When an O atom (bonded to 2 In and 1 Ga at 1.80 to 2.30 Å) in In-Ga-O in the amorphous phase (In:Ga at. ratio 3:1) (quenched, defect-free, sample ID 5) is calculated with r2SCAN with semicore states (remark: such values missed their lab check; a learned potential made the glass), the ¹⁷O C_Q is 4.22 MHz.
We ran DFT-r2SCAN on an O atom (bonded to 4 Zn; 3.54 Å from the defect) at an O vacancy holding two H (charge +2; as one H on metal and a hydroxyl; the missing O was bonded to 3 In and 1 Zn; nearest metals In at 2.1 Å, In at 2.1 Å, Zn at 2.5 Å, In at 2.6 Å and Zn at 3.2 Å) in a-InGaZnO (In:Ga:Zn = 2:1:3) (remark: such values missed their lab check; a learned potential made the glass; the sign means little, as η is near 1) and found that its ¹⁷O C_Q is -1.63 MHz and its EFG tensor asymmetry is 0.98.
We ran DFT-r2SCAN on an O atom (bonded to 4 In; 3.02 Å from the defect) at an O vacancy holding one H (charge +1; as H on metal; the missing O was bonded to 2 In and 1 Ga; nearest metals Ga at 1.8 Å, In at 2.2 Å, In at 2.3 Å, In at 3.6 Å and Ga at 3.7 Å) in a-InGaZnO (In:Ga:Zn = 3:2:1) (remark: such values missed their lab check; a learned potential made the glass) and found that its ¹⁷O C_Q is 1.32 MHz and its EFG tensor asymmetry is 0.84.
When an O atom (of a hydroxyl; neighbours Ga at 1.99 Å (which has 5 O), In at 2.29 Å (6 O); H at 0.971 Å; 0.97 Å from the defect) at interstitial H (charge -1; as a hydroxyl; nearest metals Ga at 2.4 Å, In at 2.5 Å, In at 2.6 Å, Ga at 3.1 Å and In at 3.2 Å) in In-Ga-O in the amorphous phase (In:Ga at. ratio 1:1) is calculated with HSE06 on r2SCAN geometries (remark: such values missed their lab check; a learned potential made the glass; metals trap two of the electrons, and in HSE06 such forms are almost never as stable as charge +1; includes a lasting rearrangement of the glass), the ¹⁷O C_Q is -5.64 MHz and the EFG tensor asymmetry is 0.47.
When an O atom (bonded to 1 In, 1 Ga and 1 Zn; 2.98 Å from the defect) at an O vacancy (charge +2; the missing O was bonded to 2 In and 1 Ga; nearest metals Ga at 2.1 Å, In at 2.3 Å, In at 3.2 Å, In at 3.2 Å and Zn at 4.0 Å) in low-density a-InGaZnO<sub>4</sub> (ρ = 4.75 g/cm³) is calculated with LAK on r2SCAN geometries (remark: such values missed their lab check; a learned potential made the glass; includes a lasting rearrangement of the glass), the ¹⁷O C_Q is 5.44 MHz.
We ran DFT-r2SCAN on an O atom (bonded to 2 Ga and 2 Zn; to 1 Ga and 2 Zn without the defect; 1.78 Å from the defect) at an O vacancy (charge +2; the missing O was bonded to 1 In, 2 Ga and 1 Zn; nearest metals In at 2.0 Å, Ga at 2.0 Å, Zn at 2.2 Å, Ga at 2.4 Å and Ga at 3.4 Å) in a-InGaZnO (In:Ga:Zn = 2:3:1) (remark: such values missed their lab check; a learned potential made the glass; includes a lasting rearrangement of the glass) and found that its ¹⁷O C_Q is -3.01 MHz and its EFG tensor asymmetry is 0.73.
When an O atom (bonded to 3 In at 2.08 to 2.18 Å) in amorphous In-Ga oxide (In:Ga = 2:1) (defect-free, quenched sample 7) is calculated with r2SCAN with semicore states (remark: such values missed their lab check; a learned potential made the glass), the ¹⁷O C_Q is 2.46 MHz.
We ran HSE06 on r2SCAN geometries on an O atom (bonded to 4 Zn; 3.97 Å from the defect) at an O vacancy (charge 0; the missing O was bonded to 4 Zn; nearest metals Zn at 1.7 Å, Zn at 1.8 Å, Zn at 2.0 Å, Zn at 3.1 Å and Zn at 3.3 Å) in Ga-Zn-O in the amorphous phase (Ga:Zn at. ratio 1:2) (remark: such values missed their lab check; a learned potential made the glass) and found that its ¹⁷O C_Q is -1.98 MHz.
We ran HSE06 on r2SCAN geometries on an O atom (bonded to 3 Ga; 3.71 Å from the defect) at interstitial H (charge -1; as H on metal; nearest metals Ga at 1.6 Å, Ga at 2.3 Å, Ga at 2.8 Å, Ga at 2.9 Å and Zn at 3.0 Å) in Ga-Zn-O in the amorphous phase (Ga:Zn at. ratio 5:1) (remark: such values missed their lab check; a learned potential made the glass; usually not the lowest form at this charge) and found that its ¹⁷O C_Q is 6.29 MHz.
We ran HSE06 on r2SCAN geometries on an O atom (bonded to 1 Ga and 3 Zn; 2.63 Å from the defect) at an O vacancy holding one H (charge +1; as H on metal; the missing O was bonded to 1 Ga and 3 Zn; nearest metals Zn at 1.9 Å, Zn at 1.9 Å, Ga at 2.0 Å, Zn at 2.4 Å and Zn at 3.7 Å) in Ga-Zn-O in the amorphous phase (Ga:Zn at. ratio 1:1) (remark: such values missed their lab check; a learned potential made the glass) and found that its ¹⁷O C_Q is -1.64 MHz.
We ran DFT-r2SCAN on an O atom (bonded to 1 In and 3 Zn; 3.38 Å from the defect) at interstitial H (charge +1; as a hydroxyl; nearest metals Zn at 2.4 Å, Zn at 2.4 Å, Zn at 2.5 Å, In at 2.7 Å and Zn at 2.7 Å) in In-Zn-O in the amorphous phase (In:Zn at. ratio 1:5) (remark: such values missed their lab check; a learned potential made the glass) and found that its ¹⁷O C_Q is -2.72 MHz and its EFG tensor asymmetry is 0.48.
We ran DFT-r2SCAN on an O atom (bonded to 3 In and 1 Zn; 3.16 Å from the defect) at an O vacancy holding two H (charge 0; as two H on metals; the missing O was bonded to 1 In and 2 Zn; nearest metals Zn at 2.0 Å, In at 2.1 Å, Zn at 2.3 Å, In at 3.4 Å and In at 3.4 Å) in In-Zn-O in the amorphous phase (In:Zn at. ratio 2:1) (remark: such values missed their lab check; a learned potential made the glass) and found that its ¹⁷O C_Q is 3.01 MHz and its EFG tensor asymmetry is 0.66.